At the optB88-vdW//r²SCAN+rVV10 level, the reaction O-H* + Hf(NMe2)4 → O-Hf(NMe2)3* + HNMe2 (Hf(NMe2)4 = tetrakis(dimethylamido)hafnium) at a full inhibitor layer of imidazole (bound by imidazole + OH* → C3H3N2* + H2O; 3.3 per nm²) on amorphous HfO2 with 6.7×10¹⁴ OH/cm² (1.19 nm² cell) (remark: not checked against measurements; one patch of a glass that a learned potential made) shows an ETS relative to the separated reactants of -1.48 eV, a change in transition-state energy due to the inhibitor (inhibited − uninhibited, most favorable site on each) of 0.53 eV, a ΔE_rxn (separated reactants → adsorbed products) of -2.01 eV and an energy of the separated products relative to the separated reactants of -2.17 eV.
At the optB88-vdW//r²SCAN+rVV10 level, the reaction CoCp2 → Co(C5H5)* + C5H5* (CoCp2 = bis(cyclopentadienyl)cobalt) at a full inhibitor layer of acetic acid (bound by AcOH → C2H3O2* + ½ H2; 6.8 per nm²) on clean Co(0001) (1.47 nm² cell) (remark: not checked against measurements; a structure isn't fully relaxed; a surface atom is drawn up, over an unknown barrier; from a constrained structure, not a true saddle) shows an ETS relative to the separated reactants of 3.66 eV and a change in transition-state energy due to the inhibitor (inhibited − uninhibited, most favorable site on each) of 4.50 eV.
At the r²SCAN+rVV10 level, the reaction [C4H9S]* + HfCl4 → Cl* + [C4H9S]HfCl3* at a full inhibitor layer of butanethiol (bound by BuSH → C4H9S* + ½ H2; 5.3 per nm²), less one molecule per cell, on O-precovered W(110) (θ = 0.5 ML, threefold hollows, 2×1 structure) (1.70 nm² cell) (remark: not checked against measurements; the reference layer relaxed to a lower form; the top may be a constrained point on the way into the layer) shows an ETS relative to the separated reactants of 0.54 eV.
According to r²SCAN+rVV10, the reaction Ru(EtCp)(dmpd) → C14H19Ru* + H* (by C-H scission; Ru(EtCp)(dmpd) = (2,4-dimethylpentadienyl)(ethylcyclopentadienyl)ruthenium) at a full inhibitor layer of 3-hexyne (bound by hexyne → C6H9* + ½ H2; 2.7 per nm²), less one molecule per cell, on clean Cu(111) (1.48 nm² cell) (remark: not checked against measurements; an unconfirmed saddle; the inhibitors move aside, over an unknown barrier) has an ETS relative to the separated reactants of 0.66 eV, an Ea from the adsorbed state of 1.60 eV and a change in transition-state energy due to the inhibitor (inhibited − uninhibited, most favorable site on each) of 0.73 eV.